Computed values

| Formula | Space group | Case | Method | Result |
|---|---|---|---|---|
| Ti₂TaMoGeSi | Pm, No. 6 | strained +2.4% in shear between [001] and [010] | r2SCAN | average nearest-neighbor distance ⟨dNN⟩ 2.549 Å; minimum first-shell distance around Ta 2.612 Å; first-shell Ta bond distance (max.) 2.729 Å |
| MnPdNiGa | I-4m2, No. 119 | under biaxial strain of +2% in the (001) plane, other dimensions fixed | PBEsol | average nearest-neighbor distance ⟨dNN⟩ 2.631 Å; minimum first-shell distance around Ga 2.631 Å; first-shell Ga bond distance (max.) 2.752 Å |
| BaSrInSbO₆ | F-43m, No. 216 | at the lattice parameters of BaSrNiSbO₆ | r2SCAN | average nearest-neighbor distance ⟨dNN⟩ 2.109 Å; mean distance between the indium site and the 6 closest atoms 2.046 Å |
| YZnAl4 | F-43m | on the lattice of YMgAl4 | r2SCAN | average nearest-neighbor distance ⟨dNN⟩ 2.896 Å; mean distance between the zinc site and the 16 closest atoms 3.248 Å |
| LiTiZr₂O₆ | I4/m, No. 87 | at the lattice parameters of LiTiPb₂O₆ | r2SCAN | average nearest-neighbor distance ⟨dNN⟩ 1.983 Å; mean distance between the zirconium site and the 4 closest atoms 2.218 Å |
| RbKTiCl₆ | I-4, No. 82 | at the lattice parameters of RbKZrCl₆ | r2SCAN | average nearest-neighbor distance ⟨dNN⟩ 2.593 Å; mean distance between the titanium site and the 6 closest atoms 2.356 Å |
| Ta₃VC₄ | Pm-3m, No. 221 | uniaxial [001] strain of +1.6%, laterally clamped | r2SCAN | average nearest-neighbor distance ⟨dNN⟩ 2.205 Å; minimum first-shell distance around V 2.205 Å; first-shell V bond distance (max.) 2.240 Å |
| PbMgF₄ | Cmcm, No. 63 | at the lattice parameters of BaMgF₄ | r2SCAN | average nearest-neighbor distance ⟨dNN⟩ 2.066 Å; mean distance between the lead site and the 8 closest atoms 2.664 Å |